{"compound": "Bi₄Sb", "space_group": "I4/mmm, tetragonal", "method": "PBE+D3", "N(E) within ~0.2 eV of EF [states/eV per atom]": 0.621}
{"compound": "CHfN₃Zr₃", "space_group": "Amm2, orthorhombic", "system": "-3.6% uniaxial strain along [001]", "method": "r²SCAN", "N(E) within ~0.2 eV of EF [states/eV per atom]": 0.254, "strain-induced change in total energy [meV per atom]": 29.69, "tension-positive uniaxial stress [GPa]": -22.97}
{"compound": "Hf₂Si₄TiZr", "space_group": "Pm, monoclinic", "system": "+1.5% shear strain between [010] and [001]", "method": "GGA-PBE", "N(E) within ~0.2 eV of EF [states/eV per atom]": 0.254}
{"compound": "CoGe₆Ni₂", "space_group": "I4/mmm, tetragonal", "method": "GGA-PBE", "N(E) within ~0.2 eV of EF [states/eV per atom]": 0.411}
{"compound": "ordered Ta₀.₅Nb₀.₅N", "space_group": "P3m1, trigonal", "method": "r²SCAN", "N(E) within ~0.2 eV of EF [states/eV per atom]": 0.232, "Fermi-surface average of vF [10⁵ m/s]": 3.366}
{"compound": "ordered TiSi₀.₇₅Ge₀.₂₅", "space_group": "P2/m, monoclinic", "system": "-1% biaxial strain in the (001) plane", "method": "GGA-PBE", "N(E) within ~0.2 eV of EF [states/eV per atom]": 0.548, "strain-induced change in total energy [meV per atom]": 2.006, "average of the two in-plane principal stresses (tension taken as positive) [GPa]": -1.730}
{"compound": "Co₃NiSi₄", "space_group": "R3, rhombohedral", "method": "GGA-PBEsol", "N(E) within ~0.2 eV of EF [states/eV per atom]": 0.401}
{"compound": "CNb₂O₂", "system": "two-dimensional (2D) nanosheet, +2% biaxial strain in its plane", "method": "r²SCAN", "N(E) within ~0.2 eV of EF [states/eV per atom]": 0.190, "strain-induced change in total energy [meV per atom]": 15.79, "average in-plane stress σ2D (+ tensile, − compressive) [N/m]": 7.329}
{"compound": "InO₄SrV", "space_group": "I4mm, tetragonal", "system": "at 7.5 GPa", "method": "GGA-PBEsol", "N(E) within ~0.2 eV of EF [states/eV per atom]": 0.452, "spin polarisation in the vicinity of the Fermi level [%]": 37.22, "largest single-site spin moment (m_max) [μ_B]": 0.489}
{"compound": "CuNi₂Zn₃", "space_group": "P4/mmm, tetragonal", "system": "+2% biaxial strain in the (110) plane", "method": "AM05", "N(E) within ~0.2 eV of EF [states/eV per atom]": 0.353}
{"compound": "AgNSn", "space_group": "P6₃mc, hexagonal", "system": "on the lattice of NaSnN", "method": "PBE+D2", "remark": "doubtful", "N(E) within ~0.2 eV of EF [states/eV per atom]": 0.048}
{"compound": "TaNbMo2P4", "space_group": "Amm2", "system": "-1.5% biaxial strain in the (001) plane", "method": "GGA-PBEsol", "N(E) within ~0.2 eV of EF [states/eV per atom]": 0.444}
{"compound": "NbReS₂Se₂", "space_group": "R3m, rhombohedral", "system": "at 3 GPa", "method": "GGA-PBE", "N(E) within ~0.2 eV of EF [states/eV per atom]": 0.503}
{"compound": "LiS₄Zr₂", "space_group": "C2/m, monoclinic", "system": "-2.4% biaxial strain in the (100) plane", "method": "GGA-PBE", "N(E) within ~0.2 eV of EF [states/eV per atom]": 0.297, "strain-induced change in total energy [meV per atom]": 12.07, "average of the two in-plane principal stresses (tension taken as positive) [GPa]": -4.078}
{"compound": "Ag₃In₄Sb", "space_group": "Pm, monoclinic", "method": "GGA-PBEsol", "N(E) within ~0.2 eV of EF [states/eV per atom]": 0.367}
{"compound": "Ge₂Ta", "space_group": "P6₂22, hexagonal", "system": "+2.25% biaxial strain in the (0001) plane", "method": "GGA-PBE", "N(E) within ~0.2 eV of EF [states/eV per atom]": 0.361}
{"compound": "O₂SnZn", "space_group": "P6̄m2, hexagonal", "system": "on the lattice of CuZnO2", "method": "GGA-PBE", "N(E) within ~0.2 eV of EF [states/eV per atom]": 0.211, "Fermi-surface average of vF [10⁵ m/s]": 5.226}
{"compound": "Ag₃Au₃Cu₂", "space_group": "P4̄m2, tetragonal", "system": "+3% biaxial strain in the (001) plane", "method": "DFT-LDA", "remark": "doubtful: the k-mesh, or the interpolation on it, may be too coarse", "N(E) within ~0.2 eV of EF [states/eV per atom]": 0.288}
{"compound": "Ti5Al2C3", "space_group": "R-3m", "system": "+1.5% biaxial strain in the (0001) plane", "method": "r²SCAN", "N(E) within ~0.2 eV of EF [states/eV per atom]": 0.292, "strain-induced change in total energy [meV per atom]": 6.925, "average of the two in-plane principal stresses (tension taken as positive) [GPa]": 5.643}
{"compound": "Ge₂Pd₆Si", "space_group": "P6̄2m, hexagonal", "system": "+2.4% biaxial strain in the (0001) plane", "method": "DFT-LDA", "N(E) within ~0.2 eV of EF [states/eV per atom]": 0.262}
{"compound": "AlCoNiRh", "space_group": "I4̄m2, tetragonal", "method": "PW91", "N(E) within ~0.2 eV of EF [states/eV per atom]": 1.007, "Fermi-surface average of vF [10⁵ m/s]": 2.585, "spin polarisation in the vicinity of the Fermi level [%]": -45.47, "largest single-site spin moment (m_max) [μ_B]": 1.246}
{"compound": "TiTaNb2N4", "space_group": "R-3m", "method": "DFT-LDA", "N(E) within ~0.2 eV of EF [states/eV per atom]": 0.423}
{"compound": "ZrWN2", "space_group": "P4/mmm", "method": "GGA-PBEsol", "N(E) within ~0.2 eV of EF [states/eV per atom]": 0.504, "Fermi-surface average of vF [10⁵ m/s]": 6.256}
{"compound": "Ba₂BiO₆Ta", "space_group": "P4/mmm, tetragonal", "method": "GGA-PBE", "N(E) within ~0.2 eV of EF [states/eV per atom]": 0.102}
{"compound": "AlCu", "space_group": "P4/mmm", "system": "-2.25% uniaxial strain along [110]", "method": "GGA-PBEsol", "N(E) within ~0.2 eV of EF [states/eV per atom]": 0.345, "Fermi-surface average of vF [10⁵ m/s]": 9.211, "tension-positive uniaxial stress [GPa]": -2.556}
{"compound": "As₂B₃N₂Sb", "space_group": "P3m1, trigonal", "method": "GGA-PBEsol", "N(E) within ~0.2 eV of EF [states/eV per atom]": 0.156}
{"compound": "Al₂Co₂Ti", "space_group": "I4/mmm, tetragonal", "system": "+2% biaxial strain in the (001) plane", "method": "DFT-LDA", "N(E) within ~0.2 eV of EF [states/eV per atom]": 1.036, "spin polarisation in the vicinity of the Fermi level [%]": -24.91, "largest single-site spin moment (m_max) [μ_B]": 1.205}
{"compound": "V2ZrTiS8", "system": "sheet", "method": "GGA-PBE", "N(E) within ~0.2 eV of EF [states/eV per atom]": 0.501, "spin polarisation in the vicinity of the Fermi level [%]": 83.65, "largest single-site spin moment (m_max) [μ_B]": 0.977}
{"compound": "C54 Si₂Ti", "system": "+2% uniaxial strain along [010]", "method": "r²SCAN", "N(E) within ~0.2 eV of EF [states/eV per atom]": 0.344}
{"compound": "Cr₂P₄TaW", "space_group": "Amm2, orthorhombic", "method": "GGA-PBEsol", "N(E) within ~0.2 eV of EF [states/eV per atom]": 0.444}
{"compound": "NbO₅W", "space_group": "I4mm, tetragonal", "system": "at 1.5 GPa", "method": "GGA-PBE", "N(E) within ~0.2 eV of EF [states/eV per atom]": 0.274}
{"compound": "ordered W₀.₅Mo₀.₅N", "space_group": "Pmc2₁, orthorhombic", "system": "+1.5% biaxial strain in the (100) plane", "method": "GGA-PBEsol", "N(E) within ~0.2 eV of EF [states/eV per atom]": 0.454, "strain-induced change in total energy [meV per atom]": 10.77, "average of the two in-plane principal stresses (tension taken as positive) [GPa]": 11.09}